Computed values

Ga7As4Sb3 (space group R3m, rhombohedral)
functional: r²SCAN
energy of formation: -0.32 eV per atom